compound	space group	functional	result
KSmF4	Pnma	r²SCAN	principal EFG component Vzz at the K site 1.53 ×10²¹ V/m²; ηQ(K) 0.95; K quadrupolar coupling magnitude 2.23 MHz; highest nuclear quadrupole resonance frequency of potassium 1.27 MHz
RhCuK2Cl6	Fm-3m	r²SCAN	chlorine 3p occupation number per atom 5.5; DOS-weighted average of E − E_VBM over occupied Cl 3p states -2.93 eV